| Formula | Space group | Theory | ε<sub>misfit</sub> on InP(001) (best match with symmetry retained) [%] | Minimum matching area on InP(001) within 2% lattice mismatch [Å²] | ε<sub>misfit</sub> for the best simple lattice match to InP(001) without symmetry breaking [%] | in-plane strain for the best simple epitaxial match to (001)-oriented InP [%] |
|---|---|---|---|---|---|---|
| NaCdZnAlS<sub>4</sub> | I-4 | r2SCAN | 0.1 | 35 | 0.1 | 0.1 |
| MnFe5RhPt | P4mm | r2SCAN | 0.4 | 17 | 0.4 | 0.4 |